Simulation summary

The (101̄0) facet of ScTi₂GeN₂ in P6₃/mmc, No. 194 (slab: large) was studied in RPBE, where its adsorption energy of H by RPBE equals 0.22 eV. The (121) surface of MnPt4 in I4/m was studied in RPBE, where its adsorption energy of H by RPBE equals -0.40 eV. The (111̄) facet of K₃InO₃ in C2/m, No. 12 was studied in RPBE (remark: relaxed again to a volume 13% larger than its try's), where its adsorption energy of H by RPBE equals -0.30 eV. Within RPBE, the (001) facet of Cs₆RhPd₂₃Te₁₂ in Cm, No. 8 (remark: relaxed again to a volume 8% larger than its try's) is found to have an adsorption energy of H by RPBE of -0.02 eV.